compound  space group  case  method  softest optical mode frequency at q = 0 (negative if unstable) [cm^-1]
CdHfO3  R-3  +2.4% biaxial strain in the (10-10) plane  PET-OMAD-S (machine-learned potential)  89.58
δ-Al3Ni2  No. 164  -1% strain applied along the [11-20] axis  PBEsol  202.6
Ge3La2S6  No. 160  -  r2SCAN+rVV10  29.17
Sc2CS  No. 160  biaxially strained by +2% in the (0001) plane, cell otherwise fixed  PBEsol  200.2